Calculated properties

We ran r2SCAN meta-GGA on a V_O defect in the TiN(001)–m-HfO2(010)–TiN(001) sandwich (in monoclinic HfO2, 4.4 Å from the outermost electrode layer at interface 1, site with 4 Hf nearest neighbours, areal density 9.4×10¹³ cm⁻²) (remark: one site in one model; not checked against measurements) and found that its formation energy with the electron reservoir at the electrode Fermi level and O2 molecules as the atomic reservoir is 6.23 eV, its scavenging energy to move this site's O into the electrode (negative if favourable), on an inner site of the electrode's N, which is pushed towards the interface or into it is 6.32 eV, its O scavenging energy, site to pre-existing electrode N vacancy (negative if favorable) is 1.67 eV and its interface segregation energy of O from this site, nearer interface (negative if favourable) is 0.11 eV. We ran DFT (PBEsol) on Ti on Zr's site in a stack of monoclinic ZrO2(010) between TiN(001) electrodes (distance to the outermost electrode plane 2.0 Å, interface 1, neighbours: 1 N, 6 O, sheet density 9.2×10¹³ cm⁻²) (remark: one site in one model; not checked against measurements) and found that its formation energy at the electrode's Fermi level (against hcp Ti and hcp Zr) is 1.29 eV.